First-principles data

fcc Ir Σ13(320)[001] STGB by RPBE (remark: the same calculation in r2SCAN missed its lab check) -> specific grain boundary energy 1.771 J/m2
HfZrO₄ [Pc], Ge_Hf, polar orthorhombic phase, Hf and Zr in alternate (001) planes, charge +1, spin 1/2, about C1 symmetry, nucleus: O with 2 Hf at 2.05 to 2.13 Å and 1 Zr at 2.17 Å, 4.99 Å from the atom with the most spin by PBEsol on HSE06 geometries -> ¹⁷O A_iso -3.03 MHz, b(¹⁷O) in A∥ = a + 2b -6.63 MHz, eQV_zz/h at the ¹⁷O nucleus 0.66 MHz, net spin within the atom's Voronoi cell 0.042 electrons